DFT results

Formula  Space group  Functional  Result
Co$_{3}$GeSi$_{2}$  P6/mmm, no. 191  DFT-r2SCAN  bandwidth of hyperbolic dispersion 0.79 eV; mean ε2 over 800–2500 nm (interband only, no Drude term) 15
Bi(CO3)F  P-62m  r2SCAN shifted to the HSE06 gap  refractive index perpendicular to the c axis at 589 nm 1.96; refractive index n$_{c}$ at 589 nm 2.16